Compound; Symmetry; Case; Method; Remark; Surface energy σ [J/m²]
hexagonal MgTiO2; P63/mmc; (10-11) surface plane; DFT-r2SCAN; may be polar; 1.73
hexagonal LiBaIr; P63/mmc; (11-20) surface plane; DFT-PBE; -; 0.18
orthorhombic Ba2IrGa; Pmmn; (001) surface plane; DFT-r2SCAN; -; 0.27
rhombohedral NaTaF6 (sodium hexafluorotantalate); R-3; (11-26) surface plane; r²SCAN+rVV10; -; 0.30